Within GGA-PBEsol, the neutral point defect V$_{Ge}$ in orthorhombic Sr$_{2}$Ni$_{2}$SiGe [Pmm2, no. 25] (24 atoms/cell) is found to have a mean outward NN displacement Δr around the defect of 0.244 Å and a largest host-atom relaxation distance of 0.272 Å.